According to r²SCAN, Os(NH₃)₄(NO)Cl₃ in I4mm has a r2SCAN band gap before spin-orbit correction of 2.76 eV.

According to r²SCAN, Tl6SnCl8 in R-3 has a r2SCAN band gap before spin-orbit correction of 3.10 eV.

At the r²SCAN level, Fr₂AuOH in P2₁/m shows a r2SCAN band gap before spin-orbit correction of 2.54 eV.

According to r²SCAN, Sr₄Rh₂HfO₉ in P321 has a r2SCAN band gap before spin-orbit correction of 2.36 eV.

At the r²SCAN level, C2H8N8O6 in P-1 shows a r2SCAN band gap before spin-orbit correction of 1.91 eV.

According to r²SCAN, Rb₂AgBrCl₆ in I4/mmm has a r2SCAN band gap before spin-orbit correction of 0.38 eV.

At the r²SCAN level, RaGa(BO₃)F₂ in P6₃/m shows a r2SCAN band gap before spin-orbit correction of 5.70 eV.

According to r²SCAN, C₁₃H₁₀Cl₅NO in P1̄ has a r2SCAN band gap before spin-orbit correction of 3.47 eV.